| Formula | System | Functional | Remark | Result |
|---|---|---|---|---|
| trisilylamine adsorbed on α-quartz SiO2(0001) with 9.7 geminal silanols per nm² | molecular adsorption, coverage 0.70 nm⁻² | HSE06-D3//r²SCAN+rVV10 | the same calculation in r2SCAN+rVV10 missed its lab check | E_ads (negative for stable adsorption) -0.54 eV |
| aqueous [Cu(C4H4O6)(H2O)2]⁻ | roughly seesaw, singlet, ligand bound by 2 alcohol OH, protonated at coordinated alcohol O ×2; ligand, in any protonation state: L-tartrate | ωB97M-V/SMD//B3LYP-D4 with 12 explicit outer waters | - | total IAO charge of the explicit outer hydration shell -0.22 e |
| amorphous InGaZnO_x (In/Ga/Zn molar ratio 1/2/1) | H atom (neighbours In at 1.79 Å (which has 5 O), Ga at 2.02 Å (5 O), Zn at 2.04 Å (4 O); nearest O at 2.37 and 2.41 Å) at an O vacancy holding one H (charge 0; as H on metal; the missing O was bonded to 1 In and 2 Ga; nearest metals In at 1.5 Å, Ga at 1.8 Å, Zn at 2.3 Å, Ga at 2.8 Å and Zn at 3.7 Å) | r2SCAN | not checked against measurements; a learned potential made the glass; this form is never the stable one in HSE06 | isotropic ¹H HFCC 24.1 MHz; smallest-magnitude principal value of the ¹H hyperfine tensor 23.2 MHz; ¹H A-tensor principal value (middle by absolute value) 23.5 MHz; ¹H A-tensor principal value (largest by absolute value) 25.7 MHz |
| t-zirconium oxide | palladium interstitial defect, at the chemical-potential limit giving the lowest formation energy, Δμ(Pd) = 0 eV (elemental reference) | r²SCAN with HSE06 band edges | a lower state may be missing; not checked against measurements | formation energy E_f of the defect with charge +3 for a Fermi level at the top of the valence band -2.85 eV; formation energy E_f of the defect with charge +2 for a Fermi level at the top of the valence band -0.83 eV; formation energy E_f of the defect with charge +1 for a Fermi level at the top of the valence band 2.15 eV; formation energy E_f of the defect with charge 0 for a Fermi level at the top of the valence band 5.37 eV; formation energy with the Fermi level at midgap 4.88 eV |